the Ba$_3$W$_2$O$_9$(01-12)/CdCN$_2$(01-12) heterojunction was studied in r²SCAN+rVV10 with HSE06 band edges, where its valence offset (film less substrate) equals -1.93 eV and its conduction offset (film less substrate) equals -0.61 eV.
the CuInSe$_2$(110)/LaYO$_3$(100) heterojunction was studied in r²SCAN+rVV10 with HSE06 band edges, where its valence offset (film less substrate) equals 2.13 eV and its conduction offset (film less substrate) equals -3.49 eV.
Within r²SCAN+rVV10 with HSE06 band edges, the GaP(110)/orthorhombic perovskite BaTiO$_3$(010) heterojunction is found to have a valence offset (film less substrate) of 3.26 eV and a conduction offset (film less substrate) of 1.96 eV.
the CaS(100)/tetragonal GeO$_2$(100) heterojunction was studied in r²SCAN+rVV10 with HSE06 band edges, where its valence offset (film less substrate) equals 3.44 eV and its conduction offset (film less substrate) equals 3.08 eV.
Within r²SCAN+rVV10 with HSE06 band edges, the InP(110)/PbCl$_2$(100) heterojunction is found to have a valence offset (film less substrate) of 2.19 eV.
the ZnGeAs$_2$(100)/SiO$_2$(001) (I-42d) heterojunction was studied in r²SCAN+rVV10 with HSE06 band edges, where its valence offset (film less substrate) equals 4.66 eV and its conduction offset (film less substrate) equals -2.15 eV.
Within r²SCAN+rVV10 with HSE06 band edges, the LaSF(001)/RuS$_2$(100) heterojunction is found to have a valence offset (film less substrate) of -1.35 eV and a conduction offset (film less substrate) of -0.75 eV.
Within HSE06, F-43m GaP(110) on P-4m2 AlGaAs2(100) [zincblende (110)], fit 3 (remark: this method missed its lab check) is found to have a valence offset (film less substrate) of -0.25 eV and a conduction offset (film less substrate) of 0.20 eV.
Within r²SCAN+rVV10 with HSE06 band edges, the SrMoO$_4$(001)/CaZnF$_4$(001) heterojunction is found to have a valence offset (film less substrate) of 1.74 eV and a conduction offset (film less substrate) of -0.90 eV.
the Ga$_2$AsP(001) [zincblende (100)]/ZnSiAs$_2$(100) heterojunction, fit 4 was studied in r²SCAN+rVV10 with HSE06 band edges (remark: not checked against measurements), where its valence offset (film less substrate) equals -0.05 eV and its conduction offset (film less substrate) equals 0.01 eV.
the Y$_3$Al$_5$O$_{12}$(100)/K$_3$OI(100) heterojunction was studied in r²SCAN+rVV10 with HSE06 band edges, where its valence offset (film less substrate) equals -2.71 eV and its conduction offset (film less substrate) equals 1.18 eV.
the Rb$_2$PbCl$_6$(100)/WO$_3$(001) heterojunction was studied in r²SCAN+rVV10 with HSE06 band edges, where its valence offset (film less substrate) equals 0.95 eV and its conduction offset (film less substrate) equals 1.56 eV.